crystal & symmetry & theory & remark & total energy with respect to the CuPt structure type [meV atom⁻¹] \\
\hline
L10 PdPt & - & EAM (force field) & - & 13.94 \\
PdAg & Fd-3m & revTPSS & doubtful: it includes the strain energy of another functional's geometry & 1.27 \\
AuPt & P6$_3$/mmc, #194 & EAM (force field) & - & 0.200 \\